Computed values

DFT (r2SCAN) predicts that a Zn atom (bonded to 5 O; 2.52 Å from the defect) at interstitial H (charge -1; as a hydroxyl; nearest metals Zn at 2.5 Å, In at 2.6 Å, In at 2.8 Å, In at 2.9 Å and In at 2.9 Å) in amorphous InZnO_x (In/Zn = 5/1) (remark: such values missed their lab check; a learned potential made the glass; it may ionize in a larger cell; metals trap two of the electrons, and in HSE06 such forms are almost never as stable as charge +1; includes a lasting rearrangement of the glass; the sign means little, as η is near 1) has a quadrupole coupling C_Q of ⁶⁷Zn of -12.9 MHz and a field-gradient asymmetry η of 0.98.

DFT (r2SCAN) predicts that a Zn atom (bonded to 4 O; 3.79 Å from the defect) at an O vacancy holding one H (charge +1; as H on metal; the missing O was bonded to 2 In and 1 Ga; nearest metals In at 2.0 Å, In at 2.4 Å, Ga at 2.4 Å, Ga at 3.2 Å and Zn at 3.5 Å) in amorphous In-Ga-Zn oxide (In:Ga:Zn = 3:1:2) (remark: such values missed their lab check; a learned potential made the glass) has a quadrupole coupling C_Q of ⁶⁷Zn of 24.9 MHz and a field-gradient asymmetry η of 0.34.

HSE06 on r2SCAN geometries gives a Zn atom (bonded to 4 O at 1.96 to 2.08 Å) in am-InGaZnO4 (defect-free, quenched sample 5) (remark: such values missed their lab check; a learned potential made the glass) a quadrupole coupling C_Q of ⁶⁷Zn of -19.2 MHz.

r2SCAN with semicore states predicts that a Zn atom (bonded to 4 O at 1.93 to 2.03 Å) in In-Ga-Zn oxide (amorphous, 5:1:3 metal atomic ratio) (defect-free, quenched sample 4) (remark: such values missed their lab check; a learned potential made the glass) has a quadrupole coupling C_Q of ⁶⁷Zn of 21.7 MHz.

DFT (r2SCAN) predicts that a Zn atom (bonded to 4 O; 3.21 Å from the defect) at an O vacancy holding two H (charge +2; as one H on metal and a hydroxyl; the missing O was bonded to 1 Ga and 2 Zn; nearest metals Ga at 1.8 Å, Zn at 1.9 Å, Zn at 2.9 Å, Ga at 3.3 Å and Zn at 3.4 Å) in amorphous In-Ga-Zn oxide (In:Ga:Zn = 1:1:4) (remark: such values missed their lab check; a learned potential made the glass; the sign means little, as η is near 1) has a quadrupole coupling C_Q of ⁶⁷Zn of 14.0 MHz and a field-gradient asymmetry η of 0.98.

DFT (r2SCAN) gives a Zn atom (bonded to 4 O; 3.55 Å from the defect) at an O vacancy holding one H (charge -1; as H on metal; the missing O was bonded to 1 In, 2 Ga and 1 Zn; nearest metals Ga at 1.3 Å, In at 1.7 Å, Zn at 2.7 Å, Ga at 3.1 Å and Zn at 3.3 Å) in In-Ga-Zn oxide (amorphous, 2:1:3 metal atomic ratio) (remark: such values missed their lab check; a learned potential made the glass; metals trap two of the electrons, and in HSE06 such forms are almost never as stable as charge +1; the sign means little, as η is near 1) a quadrupole coupling C_Q of ⁶⁷Zn of 12.5 MHz and a field-gradient asymmetry η of 0.91.

HSE06 on r2SCAN geometries gives a Zn atom (bonded to 4 O; 3.98 Å from the defect) at interstitial H (charge -1; as H on metal; nearest metals Zn at 1.7 Å, Ga at 1.7 Å, Zn at 2.9 Å, Zn at 3.0 Å and In at 3.3 Å) in In-Ga-Zn oxide (amorphous, 1:1:2 metal atomic ratio) (remark: such values missed their lab check; a learned potential made the glass; usually not the lowest form at this charge; includes a lasting rearrangement of the glass) a quadrupole coupling C_Q of ⁶⁷Zn of 34.2 MHz.

LAK on r2SCAN geometries predicts that a Zn atom (bonded to 4 O and 1 H; to 4 O without the defect; 1.79 Å from the defect) at interstitial H (charge -1; as H on metal; nearest metals Zn at 1.6 Å, Zn at 1.8 Å, Ga at 2.8 Å, Ga at 2.9 Å and Ga at 3.1 Å) in amorphous Ga-Zn oxide (Ga:Zn = 1:2) (remark: such values missed their lab check; a learned potential made the glass; usually not the lowest form at this charge) has a quadrupole coupling C_Q of ⁶⁷Zn of 10.8 MHz.

DFT (r2SCAN) gives a Zn atom (bonded to 5 O; to 4 O without the defect; 3.64 Å from the defect) at an O vacancy (charge +2; the missing O was bonded to 1 In and 3 Zn; nearest metals Zn at 2.0 Å, In at 2.3 Å, Zn at 2.4 Å, Zn at 2.5 Å and In at 3.6 Å) in In-Ga-Zn oxide (amorphous, 5:1:6 metal atomic ratio) (remark: such values missed their lab check; a learned potential made the glass) a quadrupole coupling C_Q of ⁶⁷Zn of 14.5 MHz and a field-gradient asymmetry η of 0.66.

LAK on r2SCAN geometries predicts that a Zn atom (bonded to 4 O at 1.89 to 2.03 Å) in In-Ga-Zn oxide (amorphous, 4:1:1 metal atomic ratio) (defect-free, quenched sample 2) (remark: such values missed their lab check; a learned potential made the glass) has a quadrupole coupling C_Q of ⁶⁷Zn of -20.7 MHz.

DFT (r2SCAN) gives a Zn atom (bonded to 4 O; 2.39 Å from the defect) at interstitial H (charge -1; as a hydroxyl; nearest metals In at 2.3 Å, Zn at 2.4 Å, Zn at 2.5 Å, Zn at 2.5 Å and Zn at 2.6 Å) in amorphous In-Zn oxide (In:Zn = 1:5) (remark: such values missed their lab check; a learned potential made the glass; metals trap two of the electrons, and in HSE06 such forms are almost never as stable as charge +1) a quadrupole coupling C_Q of ⁶⁷Zn of -16.9 MHz and a field-gradient asymmetry η of 0.18.

HSE06 on r2SCAN geometries predicts that a Zn atom (bonded to 4 O at 1.88 to 2.06 Å) in In-Ga-Zn oxide (amorphous, 2:2:1 metal atomic ratio) (defect-free, quenched sample 7) (remark: such values missed their lab check; a learned potential made the glass) has a quadrupole coupling C_Q of ⁶⁷Zn of 24.4 MHz.

HSE06 on r2SCAN geometries gives a Zn atom (bonded to 3 O; 2.79 Å from the defect) at interstitial H (charge +1; as a hydroxyl; nearest metals Ga at 2.4 Å, Zn at 2.6 Å, Zn at 2.7 Å, Zn at 2.8 Å and Ga at 3.2 Å) in amorphous In-Ga-Zn oxide (In:Ga:Zn = 1:3:6) (remark: such values missed their lab check; a learned potential made the glass) a quadrupole coupling C_Q of ⁶⁷Zn of 53.7 MHz.

LAK on r2SCAN geometries gives a Zn atom (neighbours O at 1.87, 1.97, 2.07 and 2.20 Å; nearest metal Zn at 2.70 Å; 2.6 Å from the defect) at an O vacancy (charge +2; the missing O was bonded to 1 In and 3 Zn; nearest metals Zn at 1.7 Å, In at 2.0 Å, Zn at 2.6 Å, Zn at 3.1 Å and Zn at 3.2 Å) in amorphous InZnO_x (In/Zn = 1/3) (remark: such values missed their lab check; a learned potential made the glass) a quadrupole coupling C_Q of ⁶⁷Zn of 35.9 MHz and a field-gradient asymmetry η of 0.65.

HSE06 on r2SCAN geometries predicts that a Zn atom (bonded to 4 O; 2.69 Å from the defect) at an O vacancy (charge 0; the missing O was bonded to 2 In and 2 Zn; nearest metals In at 1.3 Å, In at 1.8 Å, Zn at 2.3 Å, Zn at 2.7 Å and Ga at 3.5 Å) in In-Ga-Zn oxide (amorphous, 2:1:1 metal atomic ratio) (remark: such values missed their lab check; a learned potential made the glass; includes a lasting rearrangement of the glass) has a quadrupole coupling C_Q of ⁶⁷Zn of 33.8 MHz.

HSE06 on r2SCAN geometries gives a Zn atom (bonded to 4 O at 1.94 to 2.05 Å) in amorphous InZnO_x (In/Zn = 1/1) (defect-free, quenched sample 2) (remark: such values missed their lab check; a learned potential made the glass; the sign means little, as η is near 1) a quadrupole coupling C_Q of ⁶⁷Zn of -16.5 MHz.

HSE06 on r2SCAN geometries gives a Zn atom (bonded to 4 O; 3.08 Å from the defect) at an O vacancy (charge +2; the missing O was bonded to 2 Ga and 1 Zn; nearest metals Ga at 1.9 Å, Ga at 2.0 Å, Zn at 2.2 Å, Zn at 3.1 Å and Ga at 3.2 Å) in amorphous Ga-Zn oxide (Ga:Zn = 1:1) (remark: such values missed their lab check; a learned potential made the glass; the sign means little, as η is near 1) a quadrupole coupling C_Q of ⁶⁷Zn of -25.0 MHz.

DFT (r2SCAN) gives a Zn atom (bonded to 4 O; 3.17 Å from the defect) at an O vacancy (charge +2; the missing O was bonded to 2 In, 1 Ga and 1 Zn; nearest metals Zn at 2.0 Å, Ga at 2.4 Å, In at 2.4 Å, In at 2.4 Å and Zn at 3.2 Å) in In-Ga-Zn oxide (amorphous, 2:1:2 metal atomic ratio) (remark: such values missed their lab check; a learned potential made the glass; includes a lasting rearrangement of the glass) a quadrupole coupling C_Q of ⁶⁷Zn of 28.2 MHz and a field-gradient asymmetry η of 0.33.

LAK on r2SCAN geometries predicts that a Zn atom (neighbours O at 1.91, 1.92 and 1.96 Å; H at 1.78 Å; nearest metal In at 2.97 Å; 1.78 Å from the defect) at an O vacancy holding two H (charge 0; as two H on metals; the missing O was bonded to 2 In and 2 Zn; nearest metals Zn at 1.9 Å, In at 2.1 Å, In at 2.2 Å, Zn at 3.0 Å and Zn at 3.3 Å) in amorphous InZnO_x (In/Zn = 1/2) (remark: such values missed their lab check; a learned potential made the glass) has a quadrupole coupling C_Q of ⁶⁷Zn of 22.7 MHz and a field-gradient asymmetry η of 0.67.

HSE06 on r2SCAN geometries gives a Zn atom (bonded to 4 O at 1.92 to 2.05 Å) in amorphous In-Ga-Zn oxide (In:Ga:Zn = 4:2:3) (defect-free, quenched sample 4) (remark: such values missed their lab check; a learned potential made the glass) a quadrupole coupling C_Q of ⁶⁷Zn of 26.1 MHz.